Calculated properties

reaction cyclo[C(CH₂CH₃)CH₂CH₂CHCH]* → EtCpH* + H* on Ir(100), EtCpH: 1-ethylcyclopentadiene by optB88-vdW//rev-vdW-DF2 (remark: not checked against measurements) => reaction energy (each species adsorbed separately) -0.81 eV
the reaction Cu(acac)* → Cu(CH3C(O)CHC(CH2)O)* + H* on Al/Cu-terminated η2-CuAl(001) (axes b < c < a), acac: acetylacetonate by optB88-vdW//rev-vdW-DF2 (remark: this method puts whole depositions too far uphill) => reaction energy (each species adsorbed separately) -0.27 eV
amorphous GeO2, reaction Ge-O + HCl → Ge-Cl + H-O of one molecule with one Ge-O bond, at one 1.74 Å bond picked for a low product, with the attacked Ge bonded to 4 O, and the leaving O to 2 Ge at an angle of 136° to the bond by r2SCAN+rVV10 (remark: this method missed its lab check on reaction energies; a learned potential made the glass; the attacked bond doesn't fully break) => reaction energy (from the free gas and the empty glass, negative if favourable) -1.00 eV
step TaBr* → Ta* + Br* on the Al-terminated Al₃Ta(110) surface with an Al precoverage of 6.5 nm⁻², slab area 1.4 × 10⁻¹⁴ cm² per cell by optB88-vdW//rev-vdW-DF2 (remark: this method puts whole depositions too far uphill; an adsorbed state may be short-lived) => reaction energy (each species adsorbed separately) 0.76 eV
elementary dissociation Mo(N(CH₃)₂)2* → Mo(N(CH₃)₂)* + N(CH₃)₂* on Mo₅Si₃(110) terminated by Si by optB88-vdW//rev-vdW-DF2 (remark: this method puts whole depositions too far uphill) => reaction energy (each species adsorbed separately) -0.49 eV
COOH* dissociation to CO₂* + H* on CO/Rh(211) with 5.6 CO species/nm², slab area 1.07 × 10⁻¹⁴ cm² per cell by r2SCAN+rVV10//rev-vdW-DF2 (remark: not checked against measurements; the slab's lower magnetic state isn't used) => reaction energy (each species adsorbed separately) 0.16 eV
the reaction N2O* → NO* + N* on Pt(111) by rev-vdW-DF2 (remark: not checked against measurements) => reaction energy (each species adsorbed separately) -1.04 eV
amorphous-state GaF₃, ligand transfer F* + TiCl4 → Cl* + TiFCl3, which hands Cl to a top Ga atom (originally bonded to 5 F), periodic surface cell, 1.39 nm² in area by r2SCAN+rVV10 (remark: not checked against measurements; one site of one small amorphous model) => reaction energy (from the separated reactants to the separated products) -0.57 eV, reaction energy (from the separated reactants to the adsorbed products, before desorption) -1.20 eV, desorption energy of the gaseous product 0.63 eV
the reaction HCl* + O* → OH* + Cl* on Al-terminated Ni2Al3(10-11) by rev-vdW-DF2 (remark: not checked against measurements) => reaction energy (each species adsorbed separately) -1.46 eV
hydrogenated amorphous silicon, with 10% H (modelled as H12Si108), reaction Si-Si + HBr → Si-Br + H-Si of one molecule with one Si-Si bond, lowest found in a search over such bonds by r2SCAN on r2SCAN+rVV10 geometries (remark: the same calculation in r2SCAN+rVV10 missed its lab check on reaction energies; a learned potential made the glass; some cells of the glass have a lower form) => reaction energy (from the free gas and the empty glass, negative if favourable) -1.28 eV
reaction HfCp2Cl2* → HfCpCl2* + (Cp)* on Si-terminated HfSi(210) (axes b < c < a) by rev-vdW-DF2 (remark: this method puts whole depositions too far uphill) => reaction energy (each species adsorbed separately) -0.86 eV
reaction HI* + F* → HF* + I* on Mo(110) precovered with 10.7 F per nm², slab area 1.12 × 10⁻¹⁴ cm² per cell by RPBE//rev-vdW-DF2 (remark: not checked against measurements; an adsorbed state may be short-lived; the layer rearranges into a higher form than its reference, and a lower one may exist; the layer has a lower arrangement that the search missed) => reaction energy (each species adsorbed separately) -1.07 eV
densified a-SiO₂, reaction Si-O + NH3 → Si-NH2 + H-O of one molecule with one Si-O bond, mean of representative bonds, n = 3 by rev-vdW-DF2 on r2SCAN+rVV10 geometries (remark: the same calculation in r2SCAN+rVV10 missed its lab check on reaction energies; the glass is a bond-switching model; at some sites the attacked bond doesn't fully break) => reaction energy (from the free gas and the empty glass, negative if favourable) 1.29 eV
(011̄2) InF₃ surface, ligand transfer F* + AlCl(CH3)2 → Cl* + AlF(CH3)2, which hands Cl to a top In atom (originally bonded to 6 F; already with 1 Cl in place of as many F), periodic surface cell, 1.17 nm² in area by r2SCAN+rVV10 (remark: not checked against measurements; other bonds change too) => reaction energy (from the most strongly bound state found to the separated products) 2.45 eV
dissociation of adsorbed AlH(CH₃)₂ into adsorbed AlH(CH₃) and CH₃ on Al-terminated RuAl(100) with 22.3 preadsorbed Ru atoms per nm², slab area 1.07 × 10⁻¹⁴ cm² per cell by RPBE//rev-vdW-DF2 (remark: this method puts whole depositions too far uphill; a bond is so stretched that an adsorbate may be little more than its pieces; the program warned about an electronic state; an adsorbed state may be short-lived; it may split as it lands; the surface itself rearranges; the layer rearranges into a lower form than its reference; the layer has a lower arrangement that the search missed; the layer is metastable) => reaction energy (each species adsorbed separately) -0.48 eV
SiH₂I₂* dissociation into SiHI₂* and H* on Si-terminated NbSi₂(101̄2) with 5.2 preadsorbed I atoms per nm², slab area 1.53 × 10⁻¹⁴ cm² per cell by RPBE//rev-vdW-DF2 (remark: not checked against measurements; the surface itself rearranges) => reaction energy (each species adsorbed separately) 0.08 eV
glassy SiO_x at x = 1.5 (Si₄₄O₆₆ structural model), reaction Si-O + NH3 → Si-NH2 + H-O of one molecule with one Si-O bond, attack on Si bonded to 3 O and 1 Si, at one 1.63 Å bond chosen for a low-energy TS, the leaving O linking 2 Si at 157° by rev-vdW-DF2 on r2SCAN+rVV10 geometries (remark: the same calculation in r2SCAN+rVV10 missed its lab check on reaction energies; the glass is a bond-switching model) => reaction energy (from the free gas and the empty glass, negative if favourable) 0.64 eV
Ru(0001) with 4.0 I per nm² on its terrace, etch step *RuI + *I → RuI2(g) (the Ru is an adatom, and takes I from the terrace), 1.01 nm² cell by RPBE//r2SCAN+rVV10 (remark: not checked against measurements; its electronic state is in doubt) => reaction energy (to the adsorbed products, before desorption) 0.17 eV, reaction energy (to the adsorbed product in its lowest form found) -0.04 eV
the reaction HCO* → CH* + O* on Al-terminated NiAl(100) by r2SCAN+rVV10//rev-vdW-DF2 (remark: not checked against measurements) => reaction energy (each species adsorbed separately) -1.06 eV
amorphous Hf2Si2O5N2, reaction Si-O + HBr → Si-Br + H-O of one molecule with one Si-O bond, at one 1.64 Å bond picked for a low transition state, with the attacked Si bonded to 4 O, and the leaving O to 2 Si at an angle of 135° to the bond by r2SCAN+rVV10 (remark: this method missed its lab check on reaction energies; a learned potential made the glass; other bonds change too; the search is unsure in glasses with a metal; the molecule splits at another bond first) => reaction energy (from the free gas and the empty glass, negative if favourable) 0.94 eV
reaction TaCp(CO)3* → TaCp(CO)2* + CO* on N-terminated ε-TaN(10-11) by rev-vdW-DF2 (remark: this method puts whole depositions too far uphill; a pose with a barely broken bond is lower) => reaction energy (each species adsorbed separately) -0.35 eV
CH₂C(CH)NH₂(ads) → CH₂C(CH)NH(ads) + H(ads) on Al/Cu-terminated θ-CuAl₂(101) by RPBE//rev-vdW-DF2 (remark: not checked against measurements; the surface itself rearranges; a pose that displaces a surface atom is lower) => reaction energy (each species adsorbed separately) 0.24 eV
La₂Si₂O₇ with an amorphous structure, reaction La-O + H2 → La-H + H-O of one molecule with one La-O bond, one representative site: d(La–O) = 2.64 Å, attacked La neighbors 8 O, leaving O neighbors 1 Si + 3 La, ∠La–O–X = 94°, 98°, 113° from this bond by rev-vdW-DF2 on r2SCAN+rVV10 geometries (remark: the same calculation in r2SCAN+rVV10 missed its lab check on reaction energies; a learned potential made the glass; other bonds change too; the search is unsure in glasses with a metal; the attacked bond doesn't fully break) => reaction energy (from the free gas and the empty glass, negative if favourable) 1.51 eV
anatase-TiO₂ (101) surface without adsorbates, reaction SiH3* → SiH2* + H* (further dissociation; following SiH3(NiPr2) → SiH3* + NiPr2*; the grafted Si is bonded to one O of the surface), slab model with a 1.16 nm² lateral cell by HSE06-D3(BJ)//r2SCAN+rVV10 (remark: not checked against measurements) => reaction energy 0.93 eV, reaction energy (to the product, at the best site found) 0.00 eV